DFT results

Fr2VOF5 (I4mm), (100) surface, 9.5 Å film / r2SCAN+rVV10 / valence band maximum below the vacuum level: 7.60 eV
(010)-oriented ordered Cd<sub>0.8</sub>Hg<sub>0.2</sub>S<sub>0.6</sub>Se<sub>0.4</sub> surface (R3m), 8.4 Å thick film / HLE16 / valence band maximum below the vacuum level: 7.41 eV
GeBi<sub>2</sub>Se<sub>4</sub> (R3m), two-dimensional (2D) nanosheet, 1L / TPSS (remark: doubtful) / valence band maximum below the vacuum level: 4.83 eV
YInI<sub>6</sub> (C2), two-dimensional (2D) nanosheet, 3L / DFT-LDA / valence band maximum below the vacuum level: 6.55 eV
MgTeMoO<sub>6</sub>, two-dimensional (2D) nanosheet / HSEsol / valence band maximum below the vacuum level: 8.88 eV
(010)-oriented CdGePAs surface (Cc), 16.5 Å thick film / PBEsol+D3(BJ) / valence band maximum below the vacuum level: 5.14 eV
(100)-oriented AgGa<sub>2</sub>AsSe<sub>2</sub> surface (I-4m2), 4.0 Å thick film / r2SCAN+D4 / valence band maximum below the vacuum level: 4.52 eV
HgPF<sub>6</sub>Br (P1), two-dimensional (2D) nanosheet, 2L / PBEsol+D3 (remark: doubtful) / valence band maximum below the vacuum level: 9.82 eV